Calculations on C20H14SSe [P-1] with r2SCAN+rVV10 yield a [101] hole mass of 3.2 m_0 and a hole effective mass at 14° from the normal to the ac plane of 17 m_0.
With r2SCAN+rVV10, we obtain for CsTlTe₂ [I4/mcm, no. 140] a hole effective mass in the ab plane of 0.98 m_0 and an effective hole mass along the crystallographic c axis of 0.96 m_0.